Fe4Co2PtNi (P4/mmm), Al substituting for Pt, 1 in 4 / DFT (PBEsol) / lattice parameter along the a axis 5.099 Å / c 3.505 Å / average bond length at the dopant site (12 nearest neighbors) 2.530 Å / atomic volume change ΔΩ/Ω_0 -1.036 %
Nb4AuAlC2 (#187), (11-20)-oriented surface, 7.8 Å thick / r2SCAN meta-GGA / calculated bandgap 0.00 eV
Sr2NiPt5Ga8 (#139), dopants on nearby sites / PET-MAD-S 1.6 (machine-learned potential) / pair binding energy (negative = bound) 0.208 eV
Mg2Cd3Se5 (I-4m2) / HSE06 hybrid DFT / calculated largest gap near E_F 2.212 eV / calculated energy separation between the highest filled and lowest empty states 2.212 eV